Q: What does r²SCAN give for H interstitial in 1:2:1 (In:Ga:Zn) amorphous In-Ga-Zn oxide (charge -1, with H bonded to In at 1.78 Å, and 2.58 Å from the nearest O) (remark: a learned potential made the glass; this method's wavenumbers just missed their lab check)?
A: The highest harmonic wavenumber of H is 1543 cm-1 and the Bader charge of H is -0.40 e.